Simulation summary

Compound & Symmetry & Case & Theory & Remark & Result \\
\hline
LaYbSe2S & Cmc21 & - & DFT-r2SCAN & - & volume 25.9 Å^3/atom \\
intermetallic VMoPt14 & P4/mmm, No. 123 & - & DFT-r2SCAN & - & lattice constant a 5.523 Å; c 7.942 Å \\
SnSb2Te4 & R-3m, No. 166 & Pb dopant on a Sn site (Pb(Sn)), 1 in 4 & r2SCAN+rVV10+SOC & - & calculated occupied-unoccupied gap 0.033 eV \\
Y2RuNi & Fm-3m & (110) surface, 7.1 Å film & DFT-HSE06 & doubtful & near-Fermi-level density of states (DOS, window half-width ≈ 0.2 eV) 0.469 states/eV per atom \\
Co2PdAl3 & P4/mmm & (110) surface, 5.9 Å film & DFT-HSE06 & - & near-Fermi-level density of states (DOS, window half-width ≈ 0.2 eV) 0.272 states/eV per atom; spin polarisation near the Fermi level 11.45 %; largest on-site spin moment 1.657 μB \\
intermetallic Y4Sc3 & I4/mmm, No. 139 & - & DFT-HSE06 & - & near-Fermi-level density of states (DOS, window half-width ≈ 0.2 eV) 1.468 states/eV per atom \\
magnesium cadmium zinc sulfide MgCdZn4S6 & P3m1, No. 156 & - & DFT-r2SCAN & - & calculated widest gap in the density of states around EF 2.214 eV; calculated occupied-unoccupied gap 2.214 eV \\
TaMoS2Te2 & Pm, No. 6 & 2D sheet, 3 layers & DFT (LDA) & - & near-Fermi-level density of states (DOS, window half-width ≈ 0.2 eV) 0.645 states/eV per atom \\
intermetallic CoAl6 & P-1, No. 2 & - & DFT-r2SCAN & - & volume 15.0 Å^3/atom \\
Ta2Se3Te & P-6m2, No. 187 & Cl dopant on a Se site (Cl(Se)) (site 3 of 3), 1 in 18 & rev-vdW-DF2 & - & ΔE_sub -0.83 eV \\
intermetallic LaRh2CoGa4 & R-3m, No. 166 & neutral Ga-on-La antisite (Ga(La)), 32-atom cell & DFT-r2SCAN & - & near-Fermi-level density of states (DOS, window half-width ≈ 0.4 eV) 0.511 states/eV per atom \\
CrMoF6 & R-3 & Bi substituting for Mo, 1 in 4 & DFT-r2SCAN & - & total magnetic moment per cell 21 μB; largest on-site spin moment 2.626 μB \\
MgInGaO4 & Imma & Zn substituting for In, 1 in 4 & DFT-PBEsol & - & total magnetic moment per cell 0.999 μB; largest on-site spin moment 0.146 μB \\
In3AlSb4 & C2 & neutral Al-on-Sb antisite (next to 2 Al and 2 In), 48-atom cell & DFT-HSE06 & doubtful: the k-mesh, or the interpolation on it, may be too coarse & calculated widest gap in the density of states around EF 0.555 eV \\
Ca3HfZr2N6 & C2/m & (100) surface, 14.1 Å film & DFT (LDA) & - & IP 3.59 eV \\
intermetallic ScZn4Ga2 & P2/m, No. 10 & - & DFT-HSE06 & - & calculated VBM–CBM gap 0.00 eV \\
intermetallic Rh5Cu(110) surface & C2/m, No. 12 & 13.6 Å film & AM05 & - & calculated VBM–CBM gap 0.00 eV \\
thallium tin sulfide Tl2Sn2S3 & C2/c, No. 15 & In dopant on a Sn site (In(Sn)), 1 in 8 & DFT (LDA) & - & total magnetic moment per cell 1 μB; largest on-site spin moment 0.414 μB \\
intermetallic Nb3W2Mo & P4mm, No. 99 & neutral W vacancy (V(W)) (14-fold site), 24-atom cell, from the pure elements & PET-OMAD-S (machine-learned potential) & - & E_form 3.37 eV \\
indium gallium aluminum arsenide In2GaAl4As7 & R3m, No. 160 & neutral In vacancy (V(In)) (site 1 of 2), 42-atom cell, from the pure elements & MACE-MPA-0 (machine-learned potential) & - & E_form 2.29 eV \\
copper hafnium sulfide Cu2HfS3 & P21/m, No. 11 & (010) surface, 7.3 Å film & DFT-PBEsol & - & surface energy 0.57 J m-2 \\
BaRu2AsP & I4mm, No. 107 & Ge dopant on an As site (Ge(As)), 1 in 5 & DFT-PBEsol & - & near-Fermi-level density of states (DOS, window half-width ≈ 0.4 eV) 0.382 states/eV per atom \\
Li2CdSiTe2Se2 & C2 & - & DFT-PBEsol & - & orientationally averaged electronic relative permittivity εr,∞ 6.862; directionally averaged long-wavelength refractive index 2.619 \\
CsCOF3 & P21/c & - & DD-r2SCANH & - & calculated widest gap in the density of states around EF 11.33 eV; calculated occupied-unoccupied gap 11.33 eV \\